| Crystal | Symmetry | System | Functional | Defect formation energy [eV] |
|---|---|---|---|---|
| orthorhombic V₄Cr₃Ru | Pmmm | neutral interstitial O atom (Oᵢ), 32-atom simulation cell, with respect to the elemental phases | DFT-PBEsol | -2.5 |